Simulation summary

Calculations on the band of the torsion of OH bonded to Hf (mixed with the Hf-O stretch of OH bonded to Hf; one mode per cell) at the reacting site before the step OH* + EtSH → SEt* + H2O on hydroxylated monoclinic HfO2(-111), with 2.3 terminal OH and 2.3 bridging OH per nm² (1.3 nm² cell) with r2SCAN+rVV10 (remark: not checked against measurements) yield an IR intensity per cell with the field normal to the surface of 62 km/mol. With HSE06 ΔSCF on r2SCAN geometries, we obtain for a Ga atom (with a share of the trapped electrons; neighbours O at 1.88, 1.89 and 1.90 Å; nearest metal Ga at 2.60 Å; 1.56 Å from the defect) at an O vacancy (charge 0; the missing O was bonded to 2 Ga and 1 Zn; nearest metals Ga at 1.6 Å, Ga at 1.6 Å, Zn at 2.0 Å, Zn at 3.8 Å and In at 3.8 Å) in InGaZnO₄ in the amorphous phase (remark: not checked against measurements; a learned potential made the glass) a Ga 2p core-level shift (CLS) from the mean Ga binding energy in the pristine film of 0.10 eV. Calculations on Ru (P63/mmc) (in shear on (0001) along [1-100], other stresses relaxed) with r2SCAN yield a normal strain εn across the shear plane at γ = 17.5% of 2.5 %. Calculations on EtSH adsorbed on bare Mo(110) (coverage 0.89 per nm², reacted: split into C2H5S (on Mo) and H (on Mo), 1 S-H bond opened) with vdW-DF2 (remark: the same calculation in r2SCAN+rVV10 missed its lab check; other products may be lower) yield a reactive chemisorption energy, gas-phase reference (negative = exothermic) of -2.53 eV. With B2GP-PLYP-D3(BJ)//ωB97X-D3(BJ), we obtain for gaseous GaMe(NiPr2) (name: (diisopropylamido)(methyl)gallium) (remark: not checked against measurements) a VIE of 6.92 eV, an AIE of 5.42 eV, an EA_v of 0.69 eV, an electron affinity E(optimized neutral) − E(optimized anion) of 1.19 eV and an E(neutral) − E(anion) at the anion's equilibrium geometry of 1.50 eV. With scalar-relativistic Hartree-Fock, we obtain for an isolated Ar⁰–In⁰ atom pair (lowest potential curve found, separated-atom asymptote set to zero) (remark: not checked against measurements) a pair interaction energy at an interatomic distance of 0.6 Å of 946.0 eV, a pair interaction energy at an interatomic distance of 0.7 Å of 560.9 eV, a pair interaction energy at an interatomic distance of 0.8 Å of 340.3 eV, a pair interaction energy at an interatomic distance of 0.9 Å of 216.8 eV, a pair interaction energy at an interatomic distance of 1 Å of 144.5 eV and a pair interaction energy at an interatomic distance of 1.1 Å of 99.30 eV. With RPBE//rev-vdW-DF2, we obtain for the reaction cyclo[CH(SiCl)CHCHCHCH]* → cyclo[CH(Si)CHCHCHCH]* + Cl* on Ni/Si-terminated NiSi(010) (axes b < a < c) (remark: not checked against measurements) a ΔEr (each adsorbed species calculated separately) of 0.46 eV. With LDA, we obtain for polar orthorhombic (Pca21) Hf0.5Zr0.5O2 with Zn on 3.12% of the cation sites and compensating vacancies on 1.56% of the O sites ((001) film at -2% biaxial strain, one quasi-random Zr16Hf15ZnO63 cell, single domain, axis 1 the long one and 3 along the polarization as counted from fluorite) (remark: not checked against measurements) an elastic stiffness C44 of 84 GPa, an elastic stiffness C55 of 94 GPa and an elastic stiffness C66 of 138 GPa. With PBEsol, we obtain for Mn segregant at the Ti-terminated Cu(111)/TiN(111) coincidence interface (1 solute per 0.66 nm², 4:3 surface unit cell match, twist angle 30°, TiN strain -2.4% and -2.4%) (remark: the same calculation in r2SCAN missed its lab check; an idealized interface, with no sites tried inside the TiN; the conductor would break within itself first) a change in Griffith work of interfacial separation per solute atom (Rice-Wang, negative if embrittling), solute on the TiN fracture surface of 0.58 eV. With HSE06, we obtain for a vacancy of Si in α-quartz SiO2 (P3221) (net spin 0 μB at charge 0 and 1 μB at charge -1, in a metastable form at charge -1) (remark: a lower electronic state was found; one charge is never the lowest (negative U); such energies were too low in their lab check) a vertical photoionisation energy for electron release from charge state -1 of 7.06 eV and a vertical PL energy, valence band hole captured by the defect at q = -1 of 0.76 eV. With r2SCAN+rVV10 on r2SCAN geometries, we obtain for an added Cu atom in a-LaAlO₃ (q = 0, ensemble mean over amorphous models, lowest-energy site in each) (remark: not checked against measurements; a learned potential made the glass; charge or spin leaves the guest in some cells) an E_sol vs. bulk Cu of 2.44 eV and a solution energy referenced to the isolated Cu atom of -1.70 eV. With ωB97M-V/C-PCM//B3LYP-D4, we obtain for the aqueous cleavage of the Al-O bond of [Al(OH)3-OSi(OH)3]⁻ (a cluster model of a silicate of Al) by HCl (3 further explicit waters, etchant at 1 mol/L, its parts already together, a path on which the metal first binds the new group) (remark: this method missed its lab check; the change with temperature is unreliable; the metal has fewer neighbors than in many solids, so may react far more easily than its film; the metal may hold too few waters; ωB97M-V's barriers on metals are below measured ones; forms with a further bridge, which can be much lower, were left out) a base-10 logarithm of the per-bond Eyring rate in s⁻¹ at 80 °C and a pre-associated etchant concentration of 1 mol L⁻¹ of 6.0. Calculations on the scission of the Si-N bond of Si(NH₂)₃-NHSi(OH)₃ (a Si3N4 model cluster) by HF₂⁻ in aqueous solution (plus 3 explicit H2O, etchant conc. 1 M, proceeding associatively) with ωB97M-V/SMD//B3LYP-D4 (remark: this method missed its lab check; the change with temperature is unreliable; probably overstates the barrier, as another protonated group would leave first; ωB97M-V's Si-N barriers are far below those from measured etch rates) yield a largest free energy barrier at 80 °C measured from the reactants or any preceding minimum of 50.0 kJ mol⁻¹ and a log10(k_Eyring/s⁻¹) per bond at 80 °C with 1 mol/L etchant of 5.5. Calculations on CrB-type BV (structure optimized with r2SCAN, axes chosen so that b > a > c) with LAK yield a ballistic-limit conductance per cross-sectional area, current crossing the (111) plane of 0.533 ×10¹⁵ S/m². Calculations on an O atom (bonded to 3 Ga at 1.85 to 1.97 Å) (the higher in coupling of 2 such) in amorphous GaZnO_x (Ga/Zn = 5/1) (melt-quench model no. 2, without defects) with HSE06 on r2SCAN geometries (remark: such values missed their lab check; a learned potential made the glass) yield an electric quadrupole coupling constant C_Q of the O-17 nucleus of 6.25 MHz. With r2SCAN on HSE06 geometries, we obtain for substitutional Al on the Ti site (AlTi) in rutile O₂Ti (P4₂/mnm) (charge +1, spin 1, about Cs symmetry, nucleus: O with 1 Al at 1.95 Å and 2 Ti at 2.15 Å, with the most spin, mean of 2 alike) (remark: in a test radical the isotropic part was over 25% off the all-electron value) a ¹⁷O isotropic hyperfine coupling constant of -48.5 MHz and a ¹⁷O dipolar hyperfine coupling T (A∥ = a_iso + 2T) of -59.8 MHz. Calculations on atomic Cl on NH₂/NH-covered β-Si₃N₄(0001) (6.0 and 6.0 per square nanometre, respectively) (adsorbate surface density 0.67 × 10¹⁸ m⁻²) with r2SCAN+rVV10 (remark: a self-trapped state could be lower; the gap nearly closes, so it's sensitive to the cell and method) yield a shortest hydrogen bond donated by surface N-H groups, H···Cl distance of 2.24 Å. With rev-vdW-DF2//PBE0-D3(BJ), we obtain for the gas-phase reaction Al(C2H5)2(dmap) → AlH(C2H5)(dmap) + C2H4 (dmap: 1-dimethylamino-2-propoxide) (remark: the same calculation in ωB97M-V missed its lab check) a heat of reaction, ΔH, at 298 K of 110.0 kJ mol⁻¹. With DD-r2SCAN, we obtain for Au on Si's site next to Te on Si's site in diamond cubic Si (Fd-3m) (net spin 2 μB at charge +1 and 1 μB at charge 0) (remark: the spin is unsure; such barriers missed their lab check, and real ones can be far lower) a Marcus activation energy for electron capture by the defect in charge state +1 of 0.46 eV and a Marcus-theory energy barrier to hole capture, initial charge 0 of 0.16 eV. Calculations on C₃H₄N₂ binding to [Ga(C₃H₄N₂)(H₂O)₅]³⁺ in water (giving [Ga(C₃H₄N₂)₂(H₂O)₄]³⁺ + H₂O) (ligand, in any protonation state: imidazole) with LC-ωPBE-D3(BJ)/SMD//B3LYP-D4 with no outer waters (remark: the same calculation in ωB97M-V/SMD missed its lab check; the method's mean absolute error on like measurements is 8.8 log units) yield a common logarithm of the equilibrium binding constant at 25 °C of 6.7. With RPBE//r2SCAN+rVV10, we obtain for tricarbonyl(trimethylenemethane)ruthenium adsorbed on clean (111) facet of Pt (in-plane cell area 1.07 nm²) (remark: not checked against measurements; its electronic state is in doubt; the adsorbed molecule has a nearly broken bond) a ΔE_ads for the molecularly adsorbed state (negative = stable) of -1.03 eV. Calculations on substitutional Sn on the Y site (SnY) in cubic O₃Y₂ (Ia3̄) (Wyckoff 8a site, 6-fold coordinated by O, mean neighbour distance 2.28 Å) with r2SCAN yield a minimum Sn–O interatomic distance in charge state +1 of 2.12 Å, a displacement of Sn from the lattice site in charge state +1 of 0.00 Å, a minimum Sn–O interatomic distance in charge state -2 of 2.40 Å and a displacement of Sn from the lattice site in charge state -2 of 0.48 Å. With optB88-vdW//rev-vdW-DF2, we obtain for AlCl₂I adsorbed on the (110) facet of Al₃Ta with Al as the terminating layer (remark: the same calculation in rev-vdW-DF2 missed its lab check) a ΔE_ads (negative for stable adsorption) of -2.42 eV and a formation energy taking Al(s), HCl(g), HI(g) and H₂(g) as the reference states of -5.59 eV. Calculations on wurtzite AlN doped with 33.3% Gd on the cation sites ((0001) growth plane, 0% biaxial strain, one quasi-random Al₃₂Gd₁₆N₄₈ simulation cell, free of domain walls) with PBEsol (remark: not checked against measurements) yield an elastic stiffness C11 of 234 GPa, an elastic stiffness C12 of 124 GPa, an elastic stiffness C13 of 117 GPa, an elastic stiffness C33 of 220 GPa and an elastic stiffness C44 of 65 GPa. With r2SCAN, we obtain for S in the symmetric tilt Σ3(111)/[11̄0] GB of fcc Cu (optimal segregation site, A = 0.66 nm² per solute atom) a shortest S–Cu interatomic distance involving the solute of 2.53 Å, a Bader charge on the S solute atom of -0.75 e and a V_Voronoi of the S solute of 11.9 Å³. With r2SCAN with spin–orbit coupling, we obtain for GaPtSc (Pnma) (structure optimized with r2SCAN, axes chosen so that c > a > b) a ⟨vF⟩ of 5.58 ×10⁵ m/s. Calculations on gaseous [InMe2Cl]2 with PBE0-D3(BJ) yield a molecular dipole of 0.07 D, an energy of the highest-lying occupied molecular orbital of -7.46 eV, a calculated HOMO-LUMO energy gap of 6.79 eV, a zero-point energy (ZPE) of 381.6 kJ mol⁻¹, a standard molar entropy at 298 K of 576 J/(mol K) and a calculated harmonic wavenumber of the strongest IR absorption band of 749 1/cm. With RPBE on r2SCAN+rVV10 geometries, we obtain for one Mo atom on free-standing pristine monolayer InSe (remark: not checked against measurements; the top is a crossing of two electronic states; the highest hop lies on one face, not in the crossing; assumes that the spin changes freely) a through-sheet diffusion barrier from the deepest site of 1.87 eV. Calculations on the electron-attachment-induced cleavage of vapor-phase ZrH₂F into neutral ZrH₂ and the atomic fluorine anion with PBE0-D3(BJ)//ωB97X-D3(BJ) (remark: not checked against measurements) yield a 0 K thermochemical limit for the reaction of 3.52 eV. With RPBE//rev-vdW-DF2, we obtain for CCH₂CH₂CHCCH₂CHC* on Ir(211) (remark: the same calculation in rev-vdW-DF2 missed its lab check) an E_f (vs. CH₄(g), H₂(g)) of 8.80 eV. With LAK on r2SCAN geometries, we obtain for an In atom (neighbours O at 2.03, 2.15, 2.16, 2.16 and 2.30 Å; nearest metal Ga at 3.08 Å; 6.15 Å from the defect) at an O vacancy (charge +1; the missing O was bonded to 3 In and 1 Zn; nearest metals In at 2.3 Å, In at 2.4 Å, Zn at 2.5 Å, In at 2.8 Å and Ga at 3.0 Å) in amorphous In-Ga-Zn-O (In:Ga:Zn = 2:1:3) (remark: a learned potential made the glass; this form is never the stable one in HSE06) a s-like net spin within the atom's PAW radius of 0.001 electrons, a p-orbital spin population in the atom's PAW sphere of -0.001 electrons and a d-projected spin population within the atomic PAW sphere of 0.001 electrons. Calculations on the O–Ti complex (Oᵢ–Ti_Zr) in m-O₂Zr (C1 geometry, q = 0) with r2SCAN (remark: the structure may be metastable in r2SCAN) yield a bond length r(O–O) in the defect center of 1.470 Å and a net spin magnetic moment of 0 μ_B.